DFT results

* In2Ga2P3As [Cm], (010) surface, 8.1 Å film: r²SCAN E_vac − E_VBM 5.57 eV
* hexagonal MgPbSSe [P-6m2], (11-20) face, thickness t = 4.0 Å: SCAN+rVV10 E_vac − E_VBM 5.59 eV